[r²SCAN] h-BN (P63/mmc), vacancy of B next to interstitial H, at the measured lattice, charge 0, Cs symmetry, atom: the defect's H, with 1 N as neighbours: on-site IFC along the stiffest principal axis (rest of the lattice fixed) = 38.3 eV/Å², on-site force constant along the intermediate principal axis (all other atoms fixed) = 5.13 eV/Å², on-site force constant along the softest direction (all other atoms fixed) = 0.75 eV/Å², harmonic zero-point energy difference (H minus D) = 85 meV
[RPBE//r2SCAN+rVV10] clean Ta(110), aniline adsorbed, A = 1.23 nm² per cell (remark: not checked against measurements): non-dissociative adsorption energy (negative if bound) = -1.33 eV
[ωB97M-V//ωB97X-D3(BJ)] gas-phase reaction CoCp(CO)2 + Si(CH3)(OSiH3)3 → Co(CH3)(CO)2 + Si(OSiH3)3(cyclo[CHCHCHCHCH]), second reactant: a molecular model of a methyl; surface modeled: a low-k organosilicate (remark: not checked against measurements): transition-state enthalpy relative to the separated reactants at 298 K for the triplet pathway = 231.6 kJ mol⁻¹
[scalar-relativistic CCSD(T)] an isolated pair of neutral Zn and Ta atoms, lowest electronic state found, classical scattering by the repulsive part of the potential, by centre-of-mass energy (remark: not checked against measurements): momentum-transport cross section for collisions at 100 eV = 4.33 Å², momentum-transport cross section for collisions at 300 eV = 2.77 Å²